Crystal & Space group & System & Functional & Remark & Result \\
\hline
alpha-cristobalite SiO$_2$ (101) surface, single silanol coverage 4.9 /nm² & - & reaction O-Mg(C5H5)* + H2O + H2O → O-Mg(OH)* + CpH + H2O (co-reactant's ligand exchange; following O-H* + MgCp2 → O-Mg(C5H5)* + CpH; the grafted Mg is bonded to one O and one OH of the surface), 1.63 nm² cell & r2SCAN+rVV10 & not checked against measurements & coadsorption energy of the two molecules prior to reaction (negative when bound) -2.05 eV; reaction energy with both reactants and products at infinite separation -0.08 eV; reaction energy ΔE, separated reactants → adsorbed products (before desorption) -1.70 eV; total desorption energy of the two gaseous products 1.62 eV \\
the product complex of the gas-phase protolysis MoF6 + H2O2 → Mo(OOH)F5 + HF & - & singlet & r2SCAN-D4//ωB97X-D3(BJ) & not checked against measurements & ΔH_298 with respect to the isolated reactants -49.4 kJ mol⁻¹ \\
monoclinic HfO$_2$ & P2$_1$/c & $\mathrm{Ta_{i}}$, net spin 1 μB at charge +2 and 0 μB at charge +1 & hybrid DFT (HSE06) & - & mass-weighted atomic displacement between the relaxed +2 and +1 charge states 2.44 amu^½ Å; largest shift in atomic position between the relaxed +2 and +1 charge states 0.12 Å \\
dimerized Si(100)-(2×1) surface saturated with one H atom per dimer atom & - & reaction Si-H* + HfCp(OMe)3 → Si-Hf(C5H5)(OMe)2* + MeOH (HfCp(OMe)3 = (cyclopentadienyl)trimethoxohafnium), 1.18 nm² cell & ωB97M-V//r2SCAN+rVV10 & r2SCAN+rVV10 missed its lab check on barriers & barrier height measured from the adsorbed state 1.27 eV; apparent activation energy relative to the separated reactants 0.60 eV \\
PF$_3$ on Pt(111) & - & 1.29 nm² cell & RPBE//rev-vdW-DF2 & - & adsorption energy per adsorbate averaged over the adlayer, 5.4 per square nanometre, negative if bound -0.62 eV \\
elementary step MoO(OH)* + H* → MoO* + H$_2$O* on Mo(111) & - & - & RPBE//rev-vdW-DF2 & this method puts whole depositions too far uphill & reaction energy E$_{rxn}$, non-interacting separate adsorbates 1.17 eV \\
a 3-atom Ta cluster on a free monolayer of MoS2, with one top S in 16 missing & - & unreacted with the surface & rev-vdW-DF2 & the same calculation in r2SCAN+rVV10 missed its lab check; rests on an intact structure that is metastable against reacting with the surface; the flat form isn't level & energy of the heaped or upright form less the flat-lying form 0.86 eV \\
reaction NbCp2* → Nb(Cp)* + (Cp)* on Si-terminated NbSi2(10-12) & - & - & harmonic transition-state theory on optB88-vdW//rev-vdW-DF2 & the same calculation in rev-vdW-DF2 missed its lab check on barriers & lg(k$_{fwd}$/s⁻¹) at 200 °C 11.5; lg(k$_{fwd}$/s⁻¹) at 300 °C 11.9; lg(k$_{fwd}$/s⁻¹) at 400 °C 12.1; log10 of the reverse rate coefficient in s⁻¹ per surface site at 300 °C, for unit coverages of the reacting species 1.4 \\